Calculated properties

Task: estimate the PET-OMAD-S+D3(BJ) (machine-learned potential) result for strontium orthovanadate (space group C2, monoclinic).
Answer: lowest zone-center optical phonon frequency (negative if imaginary) -52.25 1/cm

Q: What does DFT-HSE06 give for Al3B4P5As2 (space group Imm2, orthorhombic) (biaxially strained by +1.5% in the (010) plane)?
A: The computed min. direct gap is 0.837 eV.

Q: What does DFT-r2SCAN give for Nb2Mo3 (space group R-3m, rhombohedral)?
A: The E_form is -0.1 eV/atom.

Q: What does rev-vdW-DF2 give for WMn3Te8 (space group R-3m, rhombohedral)?
A: The E_form is -0.1 eV/atom.

Q: What does mBJ give for Ga2AlP3 (space group Cm, monoclinic) (remark: doubtful)?
A: The electron effective mass m* is 0.33 m₀.

Task: estimate the rVV10 result for C6H3F3 (space group C2/c) (at 4.5 GPa).
Answer: electron effective mass m* 2.66 m₀

Q: What does HSE12s give for Hf6Al2O (space group P-3m1, trigonal)?
A: The computed bandgap is 0.0 eV.

Task: estimate the HSEsol result for Mg5S4Te (space group I-4).
Answer: strong-absorption onset (α = 10 μm⁻¹) 4.552 eV, reflectivity at 589 nm 13.34 %, index of refraction at 589 nm 2.151, extinction coefficient at 589 nm 0.000, index of refraction at 193 nm 2.695 and extinction coefficient at 193 nm 1.684

Task: estimate the BEEF-vdW result for carbon diselenide (space group R-3c, rhombohedral) (at a pressure of 1 GPa).
Answer: computed bandgap 2.2 eV

Q: What does PBEsol+DMFT give for Mn3Bi (space group Cmcm, orthorhombic)?
A: The largest persistent d-electron local moment in the paramagnet is 3.758 Bohr magnetons and the maximum instantaneous local moment of a d shell is 3.849 Bohr magnetons.

Task: estimate the DFT-HSE06 result for La2FeIr4Sn3 (space group P-4m2, tetragonal).
Answer: average volume per atom 21 Å³/atom

Task: estimate the DFT-r2SCAN result for VFe2C (space group Pna2_1, orthorhombic) (remark: doubtful).
Answer: DOS near EF (about ±0.4 eV) 0.609 states/eV per atom, spin polarisation in the vicinity of the Fermi level -34.85 % and largest on-site spin moment 2.345 Bohr magnetons

Task: estimate the DFT-PBEsol result for MnCo2InN (space group P4/mmm, tetragonal) (uniaxial strain ε = -1.6% along [001]).
Answer: ⟨ε⊥⟩ 0.292 %

Q: What does TPSS give for alpha-boron (space group R-3m, rhombohedral) (uniaxial strain ε = +0.8% along [11-20])?
A: The computed min. direct gap is 1.937 eV.
As measured, B (amorphous) has a smallest direct gap of 1.38 eV (film, from spectral dependence of imaginary permittivity, optical constants).

Task: estimate the AM05 result for VNi5 (space group Cmmm).
Answer: DOS near EF (about ±0.2 eV) 1.103 states/eV per atom

Q: What does DFT-HSE06 give for Ni7Ge (space group P-6m2, hexagonal)?
A: The computed bandgap is 0.0 eV.